aqueous conversion of [Fe(C2H3O3)(H2O)4]²⁺ (octahedral, sextet, ligand bound by 1 alcohol O and 1 carboxyl O, protonated at carboxyl O) to [Fe(C2H3O3)(H2O)5]²⁺ (octahedral, sextet, ligand bound by 1 alcohol O, protonated at carboxyl O), balanced by liquid water; ligand, in any protonation state: glycolate | ωB97M-V/SMD//B3LYP-D4 with 12 explicit outer waters and a learned potential's vibrations (remark: not checked against measurements; unsure by about 10 kJ/mol) | standard Gibbs free energy change at 25 °C: 17.0 kJ/mol
a-InGaZnO (In:Ga:Zn = 4:2:3), O atom (bonded to 1 In, 1 Ga and 1 Zn; 3.80 Å from the defect) at interstitial H (charge -1; as H on metal; nearest metals In at 2.0 Å, In at 2.0 Å, In at 2.3 Å, Zn at 3.0 Å and Zn at 3.0 Å) | LAK on r²SCAN geometries (remark: such values missed their lab check; a learned potential made the glass; usually not the lowest form at this charge; includes a lasting rearrangement of the glass) | ¹⁷O C_Q: 4.18 MHz
a-Si2N2O slab carrying 1.7 NH2, 3.4 OH and 3.4 NH per nm² of surface, etch step (*NH)(*O)SiF2 + H2O(g) → (*NH)SiF2(OH) + *OH (H2O breaking the Si-O back bond; once the site has reacted with 1 HF), at the Si that starts bonded to F at 1.58, F at 1.60, O at 1.62 and N at 1.68 Å, whose 1.62 Å bond breaks, 1.18 nm² cell | r²SCAN+rVV10 (remark: one patch of a glass that a learned potential made; one site of one small amorphous model; the surface is metastable, as it has a lower form) | ZPE(TS) − ZPE(adsorbed reactant): -0.10 eV | ZPE correction to the transition-state energy relative to the separated reactants: 0.00 eV | ΔE_ZPE of adsorption into the pre-reaction state: 0.1 eV
gas-phase dissociation As(OEt) → As + OEt | r²SCAN-D4//ωB97X-D3(BJ) (remark: not checked against measurements; a structure keeps a stray imaginary mode) | bond strength (BDE, 0 K): 2.64 eV
pair of neutral Be and Nb atoms in vacuum, lowest-energy state found, zero impact parameter, as a function of c.m. collision energy | scalar-relativistic Hartree-Fock (remark: not checked against measurements) | classical turning point at 1 eV: 1.903 angstrom | classical turning point at 3 eV: 1.672 angstrom | classical turning point at 10 eV: 1.344 angstrom | classical turning point at 30 eV: 1.039 angstrom | classical turning point at 100 eV: 0.773 angstrom | classical turning point at 300 eV: 0.546 angstrom
polar orthorhombic (Pca21) ZrO2 with Ge on 3.12% of the cation sites, stress-free, one Zr31GeO64 SQS, most favourable unconstrained ferroelectric reversal path identified in a cell of 32 f.u. | r²SCAN+rVV10 | transition-state cell volume normalized per cation site: 33.97 Å^3 | calculated band gap (at the transition state): 4.57 eV
gas-phase dissociation MoCl(NMe2) → Mo(NMe2) + Cl | ωB97M-V//ωB97X-D3(BJ) (remark: not checked against measurements) | bond strength (BDE, 0 K): 4.59 eV
adsorbed Mo(CH2CHCH2) on Mo(321) | RPBE//rev-vdW-DF2 (remark: the same calculation in rev-vdW-DF2 missed its lab check) | formation energy, ΔE_form, using solid Mo, CH4 gas and H2 gas as references: 2.64 eV
HfO2/SiO2 bilayer on (001) silicon, Si atom (bonded to 1 H at 1.60 Å and 3 Si at 2.33 to 2.35 Å; bonded to the added H; 7.0 Å into the Si from the Si/SiO2 interface at the channel's lower face) at interstitial H (charge +1; 7.8 Å into the Si from the Si/SiO2 interface at the channel's lower face) in a stack | HSE06 ΔSCF (remark: atoms' shifts narrowly missed their lab check; one small model of the interface; the frozen core made Si's shifts 12% too large in test molecules) | Si 2p core-level shift relative to the mean binding energy inside defect-free Si: 1.08 eV
reaction Ru(EtCp)(dmpd)* → Ru(EtCp)* + dmpd* on Ru(0001) precovered with 1.3 dmpd per nm², 1.59 nm² cell, dmpd: 2,4-dimethylpentadienyl | harmonic transition-state theory on r²SCAN+rVV10//rev-vdW-DF2 (remark: the same calculation in rev-vdW-DF2 missed its lab check on clean surfaces' barriers; only an estimate, as no saddle converged; may be too fast, as any rise to the separated fragments isn't counted) | lg(k_fwd/s⁻¹) at 200 °C: 1.9 | lg(k_fwd/s⁻¹) at 300 °C: 3.6 | lg(k_fwd/s⁻¹) at 400 °C: 4.8
wurtzite GaN (P6_3mc), Si_Ga–N_i pair, charge 0, Cs symmetry, local vibrational mode: the 3rd highest of 11, mostly of atoms other than the defect's N and Si | DFT-r2SCAN | harmonic mode shift Δν on ¹⁵N labelling of one ¹⁴N site 1.45 Å away from the defect N: -25.1 cm-1
Al (Fm-3m), (111) cleavage with Cr replacing Al atoms at the fracture plane, Cr coverage 3.63 atoms nm⁻² or 1 per 4 primitive 1×1 cells, no net cell charge, cleavage through a 2.30 Å interlayer gap, Cr on the relaxed free surface after separation | DFT-r2SCAN | WF (of the face with Cr): 4.18 eV
the gas-phase oxidative addition Ru(CO)4 + H2 → RuH2(CO)4 | PW6B95-D3(BJ) on a saddle from the learned potential OrbMol-v2 (remark: not checked against measurements; DFT didn't confirm this saddle) | saddle-point electronic energy relative to the reactant asymptote on the singlet PES (step 1 of 2): -8.3 kJ/mol | saddle-point electronic energy relative to the reactant asymptote on the singlet PES (step 2 of 2): -41.9 kJ/mol
clean copper (111) surface, reaction RuCp2 → C10H9Ru* + H* (by C-H scission; RuCp2 = bis(cyclopentadienyl)ruthenium) at a full inhibitor layer of acetylacetone (enol) (bound by Hacac → C5H7O2* + ½ H2; 2.7 per nm²), supercell area 1.48 nm², p_gas = 10 Pa | transition-state theory on optB88-vdW//r²SCAN+rVV10 (remark: not checked against measurements; the inhibitors move aside, over an unknown barrier; with estimated vibrations) | Arrhenius activation energy of the reaction from the adsorbed state at 250 °C: 1.53 eV | decadic logarithm of the rate coefficient in s⁻¹ for reaction out of the adsorbed state at 250 °C: -2.0 | log10 of the reverse rate constant in s⁻¹ at 250 °C: 6.5 | decadic logarithm of the reaction probability per incident molecule at 250 °C: -13.0
Ni3AuSi6 (R-3m), structure optimized with r2SCAN | r²SCAN + Boltzmann transport with a constant mean free path (remark: this method missed its lab check; so anisotropic that a polycrystal's value can lie far from the mean) | 295 K Hall concentration (unsigned, from the mean Hall coefficient): 2.77 ×10²² cm⁻³ | μH(295 K) per nm of mean free path: 1.27 cm² V⁻¹ s⁻¹
reaction TiBr4* → TiBr3* + Br* on Si-terminated C54-TiSi2(111) precovered with 8.8 Br per nm², lateral cell area: 1.36 nm² | rev-vdW-DF2 (remark: this method missed its lab check on clean surfaces' barriers; the layer has a lower arrangement that the search missed; the barrier may be too high, as the path starts above the reactants' lowest state; the surface itself rearranges; the layer rearranges into a higher form than its reference, and a lower one may exist; the search may have missed a lower arrangement of the layer; may include a further rebuilding of the surface; the layer is metastable; DFT didn't follow the whole path; it binds differently on the clean surface) | coverage-induced shift of the transition-state energy from its clean-surface value, both relative to the gas phase: 2.99 eV
the reaction SiHCl* → SiH* + Cl* on Rh(211) | RPBE//rev-vdW-DF2 (remark: not checked against measurements) | ΔE_rxn (species adsorbed separately): -1.22 eV
vapor-phase conversion of AlCl3 and SiH(CH3)3 into AlHCl2 and SiCl(CH3)3 by exchange of ligands | CCSD(T)//ωB97X-D3(BJ) (remark: not checked against measurements) | enthalpy change from reactants to products at 298 K: 34.1 kJ/mol
Mg(CF3)⁻ formation through loss of neutral CF3 in DEA to gaseous Mg(CF3)2 | ωB97M-V//ωB97X-D3(BJ) (remark: not checked against measurements) | thermochemical reaction threshold ΔE(0 K): 1.26 eV
HfZrO4 (Pc), Ti on Hf's site, polar orthorhombic phase, Hf and Zr in alternate (001) planes, charge -2, spin 1, about C1 symmetry, nucleus: O with 2 Zr at 2.03 to 2.17 Å and 1 Hf at 2.10 Å, 3.59 Å from the atom with the most spin | r²SCAN on HSE06 geometries | ¹⁷O quadrupolar coupling constant CQ: 1.20 MHz | net spin within the atom's Voronoi cell: 0.014 electrons
gas-phase reaction MoOBr4 → MoBr4 + O | ωB97M-V//PBE0-D3(BJ) (remark: not checked against measurements; unsure, as CCSD(T) disagrees) | bond dissociation enthalpy (BDE) at 298 K: 414.3 kJ/mol | free energy change ΔG for the reaction at 298 K, 1 bar: 371 kJ/mol | free energy change ΔG for the reaction at 500 K, 1 bar: 344 kJ/mol | free energy change ΔG for the reaction at 700 K, 1 bar: 317 kJ/mol
an isolated pair of neutral Tc and Hg atoms, lowest electronic state found, head-on collision, by centre-of-mass energy | scalar-relativistic MP2 (remark: not checked against measurements) | classical turning point at 1 eV: 2.311 angstrom | classical turning point at 3 eV: 2.103 angstrom | classical turning point at 10 eV: 1.829 angstrom | classical turning point at 30 eV: 1.538 angstrom | classical turning point at 100 eV: 1.233 angstrom
RuAl (Pm-3m), helium trapped by the ruthenium vacancy, 8 Al and 6 Ru around the helium atom | DFT-r2SCAN | He LVM energy (lowest of 3 modes, fixed host): 55 meV | He vibrational energy ħω (middle of three modes, frozen host lattice): 55 meV | vibrational quantum hν of He in a rigid host (stiffest of three modes): 55 meV
surface reaction CNH2_ads → NH2_ads + C_ads at the Al-terminated (110) surface of Al3Ti | harmonic transition-state theory on rev-vdW-DF2 (remark: this method missed its lab check on barriers) | lg(k_fwd/s⁻¹) at 200 °C: 4.2 | lg(k_fwd/s⁻¹) at 300 °C: 5.8 | lg(k_fwd/s⁻¹) at 400 °C: 6.9